At the RPBE ΔSCF on r2SCAN+rVV10 geometries level, a surface W atom (bonded to 10 W, and to Ru of the adsorbate; 0.1 Å above the adsorbate-free surface's top heavy atom) beside intact adsorbed RuCp2 on bare W(110) (coverage 0.88 per nm²) (remark: its lab check passed, but had no case like this; partly dissociated, with a bond stretched by over 18%) shows a W 4f7/2 core-level binding energy (CLBE, Fermi-level reference, aligned to one measured peak) of 31.29 eV and a binding energy offset of the tungsten 4f7/2 photoemission peak from the substrate's own peak of -0.10 eV.